First-principles data

When Sc2Tc(001) (I4/mmm) is calculated with PBEsol, the γ_surf is 0.83 J m⁻².
When MnCoAl2 (P4/mmm) is calculated with r2SCAN, the average volume per atom is 12.4 Å³/atom.
When La2Ni4GeP3(101) (P4mm) (no spin) is calculated with r2SCAN, the γ_surf is 1.16 J m⁻².
We ran r2SCAN on Ti6ZnSn (P-6m2) and found that its bulk modulus B is 109 GPa.
We ran HSE06 on CdAlSbTe (R3m) and found that its computed Eg^dir is 1.75 eV.
When Th3Ru (Cmcm) is calculated with r2SCAN, the bulk modulus B is 69 GPa.
When CaZrBi (P4/nmm) is calculated with r2SCAN+rVV10, Reuss's bound at 300 K, the r2SCAN Reuss-averaged bulk modulus at 300 K is 57.3 GPa.
When BaAu3Ga2 (Pnma) is calculated with r2SCAN, the density is 10.90 g/cm^3, the energy relative to competing phases is -12 meV/atom, the atomisation energy per atom is 3.58 eV per atom and the electronic density of states at the Fermi level N(EF) is 0.49 per eV per atom.
When Mn5Co6Ge(11-20) (P-3m1) is calculated with r2SCAN, the γ_surf is 2.32 J m⁻².
When Ba4AsBr5 (Immm) is calculated with r2SCAN+rVV10, the density is 4.29 g/cm^3, the energy relative to competing phases is 50 meV/atom and the atomisation energy per atom is 4.18 eV per atom.
We ran r2SCAN on Hg3SeS2 (Cc) and found that its shear elastic modulus is 14 GPa and its Young's modulus (Y) is 39 GPa.
We ran r2SCAN on Pr2Zn6Si3 (P-62m) and found that its formation energy is -0.45 eV per atom.
We ran HSE06 on AgGa5S8 (F-43m) and found that its computed Eg^dir is 1.18 eV.
When the (110) surface of AgPd5Te8 (F-43m) is calculated with r2SCAN, the γ_surf is 0.41 J m⁻².
When the (0001) surface of MnFe5Ge3 (P-31m) is calculated with RPBE, the O adsorption energy (RPBE) is 0.463 eV.
When an interstitial magnesium atom (Mg_i) in Al2SnO4 (Ama2) is calculated with r2SCAN, against HSE06's band edges, the acceptor level above the VBM is 3.90 eV and the depth of the defect's deepest level from the nearer band edge is 1.76 eV.
We ran r2SCAN on a neutral gallium vacancy defect (VGa) in SrGa2Se4 (Cccm) (Ga-rich) and found that its defect formation energy is 4.32 eV.
We ran r2SCAN+rVV10 on a neutral nitrogen vacancy defect (VN) in Pr7UN8 (Fm-3m) (N-rich) and found that its defect formation energy is 2.97 eV.
When L10 CoPt(101) is calculated with r2SCAN+rVV10, the electron work function is 5.16 eV.
We ran r2SCAN+rVV10 on Gd2AsI2 (P-3m1) and found that its formation energy is -1.69 eV per atom.
We ran r2SCAN on Hf2CuGe4 (Cmcm) and found that its formation energy is -0.45 eV per atom.
We ran r2SCAN on SrCa23Ti4O32(001) (Cmmm) and found that its γ_surf is 0.68 J m⁻².
When rhombohedral Sb2Te3 is calculated with optB86b-vdW, the formation energy is -0.12 eV per atom. Experiment gives it a formation enthalpy of -13.9 kcal/mol (298 K, EMF).
We ran HSE06 on Ca16N8ClF7 (P-1) and found that its formation energy is -1.99 eV per atom.